crystal, space group, case, theory, remark, result
Sc6Sb5Se(010) slab, "C2/m, monoclinic", 12.2 Å slab, SOGGA, -, vacuum work function 4.13 eV
Pb4SnS2Se3, "R3m, rhombohedral", "P_Se center (site 3 of 3), 1/12 substitution", DFT-LDA, doubtful: it includes the strain energy of another functional's geometry, substitution energy 1.29 eV
NbWTi4Si2C8, "Pm, monoclinic", -, HSE06 hybrid DFT, doubtful: the cell and its end members may not have kept one structure, excess enthalpy over a mechanical mixture of Pm WTi2SiC4 and Pm NbTi2SiC4 -0.886 meV per atom
CaMgIn, "I4/mmm, tetragonal", "Ag_Mg center, 1/10 substitution", r2SCAN meta-GGA, -, cell length c 16.39 Å; average distance from the dopant site to its 8 nearest neighbors 2.980 Å; relative change in volume per atom -1.915 %
Ge2Si2C, Imm2, "B substituting for Si (site 1 of 4), 1 in 20", DFT (PBEsol), doubtful: it relaxed to a cell whose proportions differ from the given one's by over 8%, substitution energy -0.54 eV
Y5Zr3N8, "R-3m, rhombohedral", "Ta_Zr center, 1/6 substitution", HSE06 hybrid DFT, -, substitution energy 1.81 eV
Mo2Pd3, -, "(001) thin film, ~10 Å thick ({100} of the parent cubic lattice), outermost Pd replaced by Pt", DFT (PBEsol), -, vacuum work function 4.76 eV
MgZn2Te3, C2221, -, AM05, doubtful: it includes the strain energy of another functional's geometry, heat of formation -0.45 eV/atom
CoTe2(100) slab, "C2/m, monoclinic", 9.6 Å slab, MS-PBEl, -, vacuum work function 4.79 eV
AgSnSb, "F-43m, cubic", "Va_Sb^0 center, calculated in a cell of 24 atoms", WC, -, calculated HOMO-LUMO energy gap ΔEHL 0.000 eV
ordered Hf0.5Zr0.5Si, "Amm2, orthorhombic", "As_Si center (next to 4 Hf, 2 Si and 3 Zr), 1/12 substitution", SCAN, -, DOS near EF (about ±0.4 eV) 0.353 states/eV per atom
MnSn(10-10) slab, "P6/mmm, hexagonal", 16.9 Å slab, r2SCAN meta-GGA, -, net magnetic moment μ 1.51 μB/atom